Calculated properties

crystal & space group & case & method & remark & result \\
\hline
Ni$_3$Si & Pm$\bar{3}$m & neutral nickel vacancy defect (Vac$_{\mathrm{Ni}}$), chemical-potential range limited by precipitation of the pure elements or by vacancies forming spontaneously, without other compounds as competing phases & DFT-r2SCAN & not checked against measurements & formation energy in the Ni-rich limit 1.57 eV; formation energy in the Si-rich limit 0.99 eV \\
rutile GeO$_2$ & P4$_2$/mnm & tungsten substituting for germanium (W$_{\mathrm{Ge}}$), charge +1, spin 1/2, about D2h symmetry, nucleus: O with 1 W at 1.92 Å and 2 Ge at 1.92 Å, 1.92 Å from the atom with the most spin, mean of 2 alike & DFT-HSE06 & - & ¹⁷O isotropic hyperfine coupling constant 2.31 MHz; ¹⁷O anisotropic HFCC A$_{aniso}$ (A∥ = A$_{iso}$ + 2A_aniso) 1.22 MHz; ¹⁷O quadrupolar coupling constant C$_Q$ 4.85 MHz; asymmetry of the EFG tensor 0.30; spin-up minus spin-down electron count in the atom's Voronoi cell -0.001 electrons; net p-electron spin within the atom's projector augmented-wave sphere -0.010 electrons \\